{"formula": "Au3In4", "sg": "R-3m", "xc": "HSE06", "density of states within about 0.2 eV of the Fermi level [states/eV per atom]": 0.308}
{"formula": "LaGaGe", "sg": "P6/mmm", "xc": "mBEEF", "density of states within about 0.2 eV of the Fermi level [states/eV per atom]": 0.303}
{"formula": "Hf6N2O", "sg": "P-31m", "xc": "BLYP", "density of states within about 0.2 eV of the Fermi level [states/eV per atom]": 0.646}
{"formula": "Cu2Co2PtNi", "sg": "P4/mmm", "xc": "PBEsol", "density of states within about 0.2 eV of the Fermi level [states/eV per atom]": 1.117, "spin polarisation near the Fermi level [%]": -67.88, "largest spin moment on one atom [μB]": 1.716}
{"formula": "PbSi2CGe2", "sg": "P3m1", "case": "biaxially strained by +2% in the (11-20) plane", "xc": "WC", "density of states within about 0.2 eV of the Fermi level [states/eV per atom]": 0.074, "energy relative to the unstrained cell [meV/atom]": 8.576, "mean in-plane stress, positive in tension [GPa]": 3.175}
{"formula": "ZrAuAg2", "sg": "I-4m2", "xc": "WC", "density of states within about 0.2 eV of the Fermi level [states/eV per atom]": 0.670, "mean Fermi velocity [10⁵ m/s]": 4.135}
{"formula": "L12 NbIr3", "case": "+3% [110] uniaxial strain", "xc": "OFR2", "density of states within about 0.2 eV of the Fermi level [states/eV per atom]": 0.401, "mean Fermi velocity [10⁵ m/s]": 6.050, "energy relative to the unstrained cell [meV/atom]": 20.62, "uniaxial stress, positive in tension [GPa]": 14.57}
{"formula": "Hf2TiNbN4", "sg": "P2/m", "xc": "HSE06", "density of states within about 0.2 eV of the Fermi level [states/eV per atom]": 0.316}
{"formula": "Al5N2P2Sb", "sg": "R3m", "case": "keeping the Ga5N2P2Sb lattice", "xc": "optB88-vdW", "remark": "doubtful", "density of states within about 0.2 eV of the Fermi level [states/eV per atom]": 0.203}
{"formula": "InSi", "sg": "Cmcm", "xc": "PBEsol", "density of states within about 0.2 eV of the Fermi level [states/eV per atom]": 0.427}
{"formula": "Ti2Ag", "sg": "I4/mmm", "case": "-0.5% uniaxial strain along [001]", "xc": "LDA", "density of states within about 0.2 eV of the Fermi level [states/eV per atom]": 0.715, "mean Fermi velocity [10⁵ m/s]": 3.207}
{"formula": "Mg2Sc2Pt3", "sg": "R-3m", "xc": "rSCAN", "density of states within about 0.2 eV of the Fermi level [states/eV per atom]": 0.522}